Calculated properties

Compound	Case	Method	¹⁷O quadrupolar coupling constant CQ [MHz]	net unpaired spin inside the atomic Voronoi polyhedron [electrons]
monoclinic HfO2	Ag atom occupying a Hf lattice site (AgHf), charge 0, spin 1/2, about C1 symmetry, nucleus: O with 1 Ag at 1.97 Å and 2 Hf at 2.09 to 2.12 Å, 2.76 Å from the atom with the most spin	r2SCAN on HSE06 geometries	-6.83	0.025